Computed values

## (100) ordered Mg0.5Zn0.5O surface (Pmmn, orthorhombic), t_film = 9.0 Å
DFT-r2SCAN results
remark: doubtful: it includes the strain energy of another functional's geometry
E_surf: 2.1 J/m^2

## (11-20) ordered Mg0.25Cd0.75S0.5Se0.5 surface (R3m, rhombohedral), t_film = 4.2 Å
DFT-HSE06 results
E_surf: 0.3 J/m^2

## (110) V8Ir surface (I4/mmm, tetragonal), t_film = 6.3 Å
DFT-HSE06 results
remark: doubtful: it includes the strain energy of another functional's geometry
E_surf: 3.2 J/m^2

## (100) CaRhPtGa2 surface (P4/nmm, tetragonal), t_film = 4.2 Å
r²SCAN+rVV10 results
remark: doubtful: it includes the strain energy of another functional's geometry
E_surf: 1.5 J/m^2

## (001) ordered RhAs0.5Sb0.5 surface (P2_1/c, monoclinic), t_film = 5.8 Å
PET-OMat-S (machine-learned potential) results
E_surf: 1.3 J/m^2

## (100) TiPdNiAu surface (I-4m2, tetragonal), t_film = 7.7 Å
EAM (force field) results
E_surf: 1.4 J/m^2

## (110) Rb2Te5 surface (C2/m, monoclinic), t_film = 6.7 Å
DFT-r2SCAN results
E_surf: 0.1 J/m^2

## (001) Ca3Zn2Si4 surface (C2/m, monoclinic), t_film = 16.2 Å
DFT-PBEsol results
E_surf: 1.1 J/m^2

## (001) FeAl5 surface (Pmma, orthorhombic), t_film = 20.8 Å
DFT-r2SCAN results
E_surf: 1.3 J/m^2

## (010) Fr4RbBr5 surface (Immm, orthorhombic), t_film = 3.6 Å
PET-MAD-S 1.6 (machine-learned potential) results
E_surf: 0.1 J/m^2

## (110) BaCuMnSe3 surface (Cmcm, orthorhombic), t_film = 3.8 Å
r²SCAN+rVV10 results
remark: doubtful: it includes the strain energy of another functional's geometry
E_surf: 0.5 J/m^2

## (0001) Mg3Zr4 surface (P6_3/m, hexagonal), t_film = 12.4 Å
PET-OMAD-S (machine-learned potential) results
E_surf: 1.3 J/m^2

## In2SbTe (P4/mmm), (110) surface, 12.2 Å film
MS-B86bl results
remark: doubtful: it includes the strain energy of another functional's geometry
E_surf: 0.2 J/m^2

## (010) FeIr3Zn2 surface (Cmmm, orthorhombic), t_film = 6.3 Å
DFT-HSE06 results
remark: doubtful: it includes the strain energy of another functional's geometry
E_surf: 2.4 J/m^2

## (11-20) VCo2NiSi5 surface (P3m1, trigonal), t_film = 5.6 Å
BEEF-vdW results
remark: doubtful: it includes the strain energy of another functional's geometry
E_surf: 2.0 J/m^2

## (101) Mn5ZnGa4 surface (P4/mmm, tetragonal), t_film = 7.9 Å
DFT-PBEsol results
E_surf: 2.0 J/m^2